First-principles data

When TiOI2 (100) [Cmc21, no. 36] is calculated with r2SCAN, the surface energy is 0.0 J/m².